Computed values

Task: estimate the DFT (r2SCAN) result for a Pt substitutional on Co in TiCoNiAl [F-43m, No. 216] (1 out of 8).
Answer: spin polarisation near the Fermi level 3.90 %, net spin moment of the cell 15.31 μB and largest spin moment on one atom 1.409 μB

Task: estimate the DFT (r2SCAN) result for the (11-20) surface plane of Ba₃AlN₃ [P6₃/m, No. 176] (film thickness 8.0 Å).
Answer: mean distance to the nearest neighbour 2.107 Å, distance between the film's outermost nuclei 8.284 Å and shortest distance between two atoms 1.805 Å

Task: estimate the DFT-PBEsol result for neutral interstitial O in La₂Ni [C2/m, No. 12] (30-atom supercell, La-rich conditions).
Answer: formation energy -3.60 eV

Q: What does DFT-PBEsol give for a neutral Pt vacancy (site 3 of 4) in Ca2ScPt7P3 [I-4m2] (26-atom cell, from the pure elements)?
A: The formation energy is 1.91 eV.